Simulation summary

With DFT (r2SCAN), we obtain for Sr3Pd3Ga8 [Immm] a unscreened plasma energy of free electrons of 3.54 eV, a least unscreened plasma energy over polarisations of 3.27 eV, a lowest plasmon of 12.98 eV, a plasmonic quality −ε1/ε2 at 633 nm of 0.09, a sunlight absorbed by an opaque piece of 41 % and a daylight through a 10 nm film of 20 %. With DFT (r2SCAN), we obtain for Y2ZrGa9 [P4/mmm] a unscreened plasma energy of free electrons of 5.70 eV, a least unscreened plasma energy over polarisations of 5.54 eV, a lowest plasmon of 14.55 eV, a plasmonic quality −ε1/ε2 at 633 nm of 0.28, a sunlight absorbed by an opaque piece of 30 % and a daylight through a 10 nm film of 14 %. Calculations on Sc6C2SeS3 [C2/m] with DFT (r2SCAN) yield a unscreened plasma energy of free electrons of 3.22 eV, a least unscreened plasma energy over polarisations of 2.70 eV, a lowest plasmon of 18.94 eV, a sunlight absorbed by an opaque piece of 65 %, a daylight through a 10 nm film of 54 % and a width of hyperbolic range of 0.00 eV. Calculations on PaIrAl5 [P4/mmm] with DFT (r2SCAN) yield a unscreened plasma energy of free electrons of 3.95 eV, a least unscreened plasma energy over polarisations of 2.06 eV, a lowest plasmon of 16.55 eV, a plasmonic quality −ε1/ε2 at 633 nm of 0.06, a sunlight absorbed by an opaque piece of 45 % and a daylight through a 10 nm film of 25 %. With DFT (r2SCAN), we obtain for PdPt5B3 [C2/m] a unscreened plasma energy of free electrons of 4.99 eV, a least unscreened plasma energy over polarisations of 3.30 eV, a lowest plasmon of 20.22 eV, a sunlight absorbed by an opaque piece of 48 %, a daylight through a 10 nm film of 29 % and a width of hyperbolic range of 0.00 eV. Calculations on NiPdPt4 [P4/mmm] with DFT (r2SCAN) yield a unscreened plasma energy of free electrons of 6.94 eV, a least unscreened plasma energy over polarisations of 6.24 eV, a plasmonic quality −ε1/ε2 at 633 nm of 0.92, a sunlight absorbed by an opaque piece of 23 %, a daylight through a 10 nm film of 20 % and a width of hyperbolic range of 0.00 eV. Calculations on ZrTi2Co [Pnma] with DFT (r2SCAN) yield a unscreened plasma energy of free electrons of 2.07 eV, a least unscreened plasma energy over polarisations of 1.60 eV, a lowest plasmon of 15.98 eV, a sunlight absorbed by an opaque piece of 41 %, a daylight through a 10 nm film of 16 % and a width of hyperbolic range of 0.00 eV. With DFT (r2SCAN), we obtain for LaAg3In2 [Cmmm] a unscreened plasma energy of free electrons of 5.11 eV, a least unscreened plasma energy over polarisations of 4.76 eV, a lowest plasmon of 10.81 eV, a plasmonic quality −ε1/ε2 at 633 nm of 0.47, a sunlight absorbed by an opaque piece of 38 % and a daylight through a 10 nm film of 31 %. With DFT (r2SCAN), we obtain for AgGa5Sn [P4/mmm] a unscreened plasma energy of free electrons of 8.67 eV, a least unscreened plasma energy over polarisations of 8.55 eV, a lowest plasmon of 13.63 eV, a plasmonic quality −ε1/ε2 at 633 nm of 1.6, a sunlight absorbed by an opaque piece of 15 % and a daylight through a 10 nm film of 13 %. With DFT (r2SCAN), we obtain for Sc2MgRh4In [R-3m] a unscreened plasma energy of free electrons of 4.41 eV, a lowest plasmon of 12.27 eV, a plasmonic quality −ε1/ε2 at 633 nm of 0.39, a sunlight absorbed by an opaque piece of 42 %, a daylight through a 10 nm film of 33 % and a width of hyperbolic range of 0.00 eV. With DFT (r2SCAN), we obtain for Nb4SbS8 [P63/mmc] a unscreened plasma energy of free electrons of 1.98 eV, a least unscreened plasma energy over polarisations of 0.60 eV, a lowest plasmon of 20.68 eV, a sunlight absorbed by an opaque piece of 64 %, a daylight through a 10 nm film of 37 % and a width of hyperbolic range of 0.19 eV. With DFT (r2SCAN), we obtain for MgIn2Ga4 [Cmmm] a unscreened plasma energy of free electrons of 8.42 eV, a least unscreened plasma energy over polarisations of 7.10 eV, a lowest plasmon of 12.54 eV, a plasmonic quality −ε1/ε2 at 633 nm of 1.7, a sunlight absorbed by an opaque piece of 13 % and a daylight through a 10 nm film of 11 %. With DFT (r2SCAN), we obtain for SrCoRuAs2 [I-4m2] a unscreened plasma energy of free electrons of 3.23 eV, a least unscreened plasma energy over polarisations of 2.27 eV, a lowest plasmon of 15.58 eV, a sunlight absorbed by an opaque piece of 51 %, a daylight through a 10 nm film of 31 % and a width of hyperbolic range of 0.00 eV. Calculations on ZrGa2Al [P4/mmm] with DFT (r2SCAN) yield a unscreened plasma energy of free electrons of 7.23 eV, a least unscreened plasma energy over polarisations of 6.94 eV, a lowest plasmon of 15.44 eV, a plasmonic quality −ε1/ε2 at 633 nm of 0.30, a sunlight absorbed by an opaque piece of 33 % and a daylight through a 10 nm film of 27 %. Calculations on La4Ir3Ga [Pmm2] with DFT (r2SCAN) yield a unscreened plasma energy of free electrons of 3.13 eV, a least unscreened plasma energy over polarisations of 2.16 eV, a lowest plasmon of 11.67 eV, a sunlight absorbed by an opaque piece of 42 %, a daylight through a 10 nm film of 20 % and a width of hyperbolic range of 0.00 eV. Calculations on Sr2Cu3AuGa4 [P-4m2] with DFT (r2SCAN) yield a unscreened plasma energy of free electrons of 5.44 eV, a least unscreened plasma energy over polarisations of 3.90 eV, a lowest plasmon of 12.24 eV, a plasmonic quality −ε1/ε2 at 633 nm of 1.2, a sunlight absorbed by an opaque piece of 27 % and a daylight through a 10 nm film of 33 %. Calculations on Ba2CuAl7 [P-4m2] with DFT (r2SCAN) yield a unscreened plasma energy of free electrons of 3.68 eV, a least unscreened plasma energy over polarisations of 2.65 eV, a lowest plasmon of 11.80 eV, a sunlight absorbed by an opaque piece of 41 %, a daylight through a 10 nm film of 18 % and a width of hyperbolic range of 0.00 eV. With DFT (r2SCAN), we obtain for Y2Au4Ga3Al [P-4m2] a unscreened plasma energy of free electrons of 5.72 eV, a least unscreened plasma energy over polarisations of 5.50 eV, a lowest plasmon of 13.59 eV, a plasmonic quality −ε1/ε2 at 633 nm of 0.41, a sunlight absorbed by an opaque piece of 38 % and a daylight through a 10 nm film of 33 %. Calculations on Nb5VIr2 [P-4m2] with DFT (r2SCAN) yield a unscreened plasma energy of free electrons of 4.00 eV, a least unscreened plasma energy over polarisations of 3.88 eV, a lowest plasmon of 16.29 eV, a plasmonic quality −ε1/ε2 at 633 nm of 0.08, a sunlight absorbed by an opaque piece of 34 % and a daylight through a 10 nm film of 11 %. With DFT (r2SCAN), we obtain for Ca3Ga3Si2 [Cmcm] a unscreened plasma energy of free electrons of 2.84 eV, a least unscreened plasma energy over polarisations of 1.49 eV, a lowest plasmon of 13.13 eV, a sunlight absorbed by an opaque piece of 52 %, a daylight through a 10 nm film of 27 % and a width of hyperbolic range of 0.37 eV. Calculations on SrCu2BS4 [I-42m] with DFT (r2SCAN) yield a unscreened plasma energy of free electrons of 2.16 eV, a least unscreened plasma energy over polarisations of 2.08 eV, a lowest plasmon of 17.91 eV, a sunlight absorbed by an opaque piece of 76 %, a daylight through a 10 nm film of 87 % and a width of hyperbolic range of 0.00 eV. With DFT (r2SCAN), we obtain for ZrZnGa [P63/mmc] a unscreened plasma energy of free electrons of 3.99 eV, a least unscreened plasma energy over polarisations of 2.99 eV, a lowest plasmon of 15.87 eV, a sunlight absorbed by an opaque piece of 49 %, a daylight through a 10 nm film of 26 % and a width of hyperbolic range of 0.00 eV. With DFT (r2SCAN), we obtain for Sr2MgIn8 [P4/mmm] a unscreened plasma energy of free electrons of 5.50 eV, a least unscreened plasma energy over polarisations of 5.40 eV, a lowest plasmon of 11.07 eV, a plasmonic quality −ε1/ε2 at 633 nm of 1.5, a sunlight absorbed by an opaque piece of 19 % and a daylight through a 10 nm film of 24 %. With DFT (r2SCAN), we obtain for SmPt4In [F-43m] a unscreened plasma energy of free electrons of 3.57 eV, a lowest plasmon of 12.88 eV, a sunlight absorbed by an opaque piece of 42 %, a daylight through a 10 nm film of 15 % and a mean interband ε2 from 800 to 2500 nm of 39. With DFT (r2SCAN), we obtain for L12 Mn3Rh [Pm-3m] a unscreened plasma energy of free electrons of 3.86 eV, a lowest plasmon of 11.19 eV, a sunlight absorbed by an opaque piece of 41 %, a daylight through a 10 nm film of 16 % and a mean interband ε2 from 800 to 2500 nm of 28. Calculations on CaAu2Al2 [I4/mmm] with DFT (r2SCAN) yield a unscreened plasma energy of free electrons of 6.31 eV, a least unscreened plasma energy over polarisations of 5.38 eV, a lowest plasmon of 8.44 eV, a plasmonic quality −ε1/ε2 at 633 nm of 1.2, a sunlight absorbed by an opaque piece of 28 % and a daylight through a 10 nm film of 35 %. Calculations on VAu2 [Immm] with DFT (r2SCAN) yield a unscreened plasma energy of free electrons of 2.58 eV, a lowest plasmon of 11.46 eV, a sunlight absorbed by an opaque piece of 49 %, a daylight through a 10 nm film of 24 % and a mean interband ε2 from 800 to 2500 nm of 24. With DFT (r2SCAN), we obtain for SrPd5P2 [Immm] a unscreened plasma energy of free electrons of 3.47 eV, a least unscreened plasma energy over polarisations of 2.88 eV, a sunlight absorbed by an opaque piece of 46 %, a daylight through a 10 nm film of 34 % and a mean interband ε2 from 800 to 2500 nm of 27. With DFT (r2SCAN), we obtain for Nb5Rh6Cu [Immm] a unscreened plasma energy of free electrons of 3.27 eV, a least unscreened plasma energy over polarisations of 2.65 eV, a lowest plasmon of 12.14 eV, a plasmonic quality −ε1/ε2 at 633 nm of 0.03, a sunlight absorbed by an opaque piece of 35 % and a daylight through a 10 nm film of 14 %. With DFT (r2SCAN), we obtain for Sr2IrGa7 [P-4m2] a unscreened plasma energy of free electrons of 4.72 eV, a least unscreened plasma energy over polarisations of 3.44 eV, a lowest plasmon of 13.31 eV, a sunlight absorbed by an opaque piece of 40 %, a daylight through a 10 nm film of 18 % and a width of hyperbolic range of 0.00 eV. Calculations on La3TiP5 [P63/mcm] with DFT (r2SCAN) yield a unscreened plasma energy of free electrons of 3.33 eV, a least unscreened plasma energy over polarisations of 1.85 eV, a lowest plasmon of 15.28 eV, a sunlight absorbed by an opaque piece of 54 %, a daylight through a 10 nm film of 30 % and a width of hyperbolic range of 0.03 eV. With DFT (r2SCAN), we obtain for BaZn3 [P63/mmc] a unscreened plasma energy of free electrons of 3.51 eV, a least unscreened plasma energy over polarisations of 1.55 eV, a lowest plasmon of 9.09 eV, a sunlight absorbed by an opaque piece of 42 %, a daylight through a 10 nm film of 20 % and a width of hyperbolic range of 0.15 eV.